DFT results

monoclinic Y<sub>4</sub>Co<sub>4</sub>Ga [#12]
functional: r2SCAN
net magnetization: 0.37 μB per atom

K5PtO2Te [P4/mmm]
functional: r2SCAN+rVV10
net magnetization: 0.00 μB per atom

monoclinic Ca<sub>5</sub>Zn<sub>2</sub> [#15]
functional: r2SCAN
net magnetization: 0.02 μB per atom

tetragonal Ti<sub>5</sub>Co<sub>4</sub>Ir [#123]
functional: r2SCAN
net magnetization: 0.00 μB per atom

monoclinic Cs<sub>3</sub>CaV<sub>2</sub>O<sub>8</sub> [#12]
functional: r2SCAN
net magnetization: 0.07 μB per atom

tetragonal Ca<sub>2</sub>VPt<sub>7</sub>P<sub>3</sub> [#119]
functional: r2SCAN
net magnetization: 0.00 μB per atom

orthorhombic Ca<sub>6</sub>MgAl<sub>2</sub> [#71]
functional: r2SCAN
net magnetization: 0.00 μB per atom

Hg2Cr2TaS6 [C2/m]
functional: r2SCAN+rVV10
net magnetization: 0.00 μB per atom

orthorhombic K<sub>2</sub>FeF<sub>5</sub> [#62]
functional: r2SCAN+U
net magnetization: 0.00 μB per atom

Ca5CuO6 [C2/m]
functional: r2SCAN+U
net magnetization: 0.00 μB per atom

RhIrAsO6 [P-31c]
functional: r2SCAN
net magnetization: 0.11 μB per atom

triclinic Na<sub>2</sub>PdIrF<sub>8</sub> [#2]
functional: r2SCAN
net magnetization: 0.08 μB per atom

cubic Ti<sub>5</sub>Rh<sub>3</sub> [#229]
functional: r2SCAN
net magnetization: 0.00 μB per atom

tetragonal Th<sub>4</sub>NpS<sub>10</sub> [#87]
functional: r2SCAN
net magnetization: 0.00 μB per atom

Mg2MnRh9 [P4/mmm]
functional: r2SCAN
net magnetization: 0.27 μB per atom

monoclinic FeRu<sub>2</sub>(CO)<sub>6</sub>Cl<sub>6</sub>·2H<sub>2</sub>O [#14]
functional: r2SCAN+U+rVV10
net magnetization: 0.15 μB per atom

rhombohedral LiCr<sub>2</sub>SbO<sub>6</sub> [#146]
functional: r2SCAN+U
net magnetization: 0.60 μB per atom

K2MnF5·H2O [P21/m]
functional: r2SCAN+U
net magnetization: 0.00 μB per atom

rhombohedral CrTi<sub>4</sub>S<sub>8</sub> [#166]
functional: r2SCAN
net magnetization: 0.23 μB per atom

tetragonal FrLiMnS<sub>2</sub> [#119]
functional: r2SCAN+rVV10
net magnetization: 0.00 μB per atom

Na3MnBr6 [C2/c]
functional: r2SCAN+U+rVV10
net magnetization: 0.40 μB per atom

tetragonal MnTi<sub>4</sub>N<sub>5</sub> [#87]
functional: r2SCAN
net magnetization: 0.00 μB per atom

ZrVSi [P4/nmm]
functional: r2SCAN
net magnetization: 0.00 μB per atom

tetragonal La<sub>4</sub>BiSb<sub>2</sub> [#122]
functional: r2SCAN+rVV10
net magnetization: 0.21 μB per atom